DFT results

When Ba5Bi2OS in P4/mmm is calculated with MACE-MPA-0 (machine-learned potential), the minimum optical phonon frequency ω$_{min}$ at the Γ point (imaginary modes negative) is -100.2 cm^-1.

We ran M06 on ScYF$_{6}$ in No. 225 and found that its calculated min. direct gap is 8.451 eV.